DFT results

N_O in a-InGaZnO4, at an O site originally bonded to Ga at 1.92 Å, Zn at 2.00 Å, Ga at 2.11 Å, In at 2.25 Å; HSE06 (relaxed in HSE06) (remark: a learned potential made the glass; not checked against measurements, and a related check on crystals missed; one site in one model); donor ionization energy (+/0) 0.89 eV; (0/-) acceptor level below the conduction band 1.19 eV; (+/-) transition level above the valence band 1.42 eV; (+/0) donor level above the valence band 1.57 eV; acceptor ionization energy (0/-) 1.26 eV